Ta2N (P-3m1)
functional: HSE06
remark: not checked against measurements
Fermi surface area summed over both spins: 30.6 Å⁻²
mean Fermi velocity: 9.21 ×10⁵ m/s
density of states at the Fermi level: 0.303 states/(eV atom)

delta-TaN (Fm-3m, cubic)
functional: LAK
remark: not checked against measurements; the lattice has imaginary phonons at 295 K in one or more functionals
Fermi surface area summed over both spins: 65.8 Å⁻²
mean Fermi velocity: 11.6 ×10⁵ m/s
density of states at the Fermi level: 0.380 states/(eV atom)

SrPt3Al2 (P6/mmm)
functional: RPBE
remark: not checked against measurements; the lattice has imaginary phonons at 295 K in one or more functionals
Fermi surface area summed over both spins: 18.9 Å⁻²
mean Fermi velocity: 9.71 ×10⁵ m/s
density of states at the Fermi level: 0.260 states/(eV atom)

AuCu3-type LaSn3
functional: TASK
remark: not checked against measurements; the lattice has imaginary phonons at 295 K in one or more functionals
Fermi surface area summed over both spins: 32.1 Å⁻²
mean Fermi velocity: 10.8 ×10⁵ m/s
density of states at the Fermi level: 0.579 states/(eV atom)

L12 TaRh3 (Pm-3m, cubic)
functional: LAK
remark: not checked against measurements
Fermi surface area summed over both spins: 29.9 Å⁻²
mean Fermi velocity: 6.52 ×10⁵ m/s
density of states at the Fermi level: 0.450 states/(eV atom)

orthorhombic Ni3Sn (Pmmn, orthorhombic), in the setting with a < b
functional: HSE06
remark: not checked against measurements; this method has a lower state, which isn't used
Fermi surface area summed over both spins: 30.7 Å⁻²
mean Fermi velocity: 6.45 ×10⁵ m/s
density of states at the Fermi level: 0.384 states/(eV atom)

Pb (Fm-3m)
functional: PBEsol
remark: not checked against measurements; the lattice has imaginary phonons at 295 K in one or more functionals
Fermi surface area summed over both spins: 38.5 Å⁻²
mean Fermi velocity: 14.7 ×10⁵ m/s
density of states at the Fermi level: 0.499 states/(eV atom)

cubic LiPt7 (Fm-3m, cubic)
functional: r2SCAN
remark: not checked against measurements
Fermi surface area summed over both spins: 56.7 Å⁻²
mean Fermi velocity: 5.38 ×10⁵ m/s
density of states at the Fermi level: 1.16 states/(eV atom)

cubic LiIrAl2 (Fm-3m, cubic)
functional: RPBE
remark: not checked against measurements
Fermi surface area summed over both spins: 35.2 Å⁻²
mean Fermi velocity: 8.53 ×10⁵ m/s
density of states at the Fermi level: 0.397 states/(eV atom)

Pd5ZnP (P4/mmm)
functional: r²SCAN + SOC
remark: not checked against measurements
Fermi surface area summed over both spins: 19.9 Å⁻²
mean Fermi velocity: 6.65 ×10⁵ m/s
density of states at the Fermi level: 0.292 states/(eV atom)

NiZnSb (F-43m)
functional: PBEsol
remark: not checked against measurements
Fermi surface area summed over both spins: 31.3 Å⁻²
mean Fermi velocity: 9.02 ×10⁵ m/s
density of states at the Fermi level: 0.369 states/(eV atom)

rock salt NbC
functional: PBEsol
remark: not checked against measurements
Fermi surface area summed over both spins: 43.2 Å⁻²
mean Fermi velocity: 8.31 ×10⁵ m/s
density of states at the Fermi level: 0.357 states/(eV atom)

L12 Zr3Al
functional: r2SCAN
remark: not checked against measurements
Fermi surface area summed over both spins: 20.9 Å⁻²
mean Fermi velocity: 4.16 ×10⁵ m/s
density of states at the Fermi level: 0.674 states/(eV atom)

orthorhombic Nb2B3 (Cmcm, orthorhombic)
functional: HSE06
remark: not checked against measurements
Fermi surface area summed over both spins: 27.9 Å⁻²
mean Fermi velocity: 7.88 ×10⁵ m/s
density of states at the Fermi level: 0.240 states/(eV atom)

delta-Ni2Al3
functional: r2SCAN
remark: not checked against measurements
Fermi surface area summed over both spins: 21.4 Å⁻²
mean Fermi velocity: 8.38 ×10⁵ m/s
density of states at the Fermi level: 0.237 states/(eV atom)

hexagonal Li2Pd (P6/mmm, hexagonal)
functional: TASK
remark: not checked against measurements; the lattice has imaginary phonons at 295 K in one or more functionals
Fermi surface area summed over both spins: 23.7 Å⁻²
mean Fermi velocity: 10.7 ×10⁵ m/s
density of states at the Fermi level: 0.200 states/(eV atom)